HSE06 predicts that SrTe (P63/mmc) (pressurized to 3 GPa) has a cell volume per atom of 35.2 Å3/atom.
HSE06 gives GeSb2Se2Te2 (R-3m) (ε_biax = -2% in the (10-10) plane) a calculated energy band gap of 0.00 eV.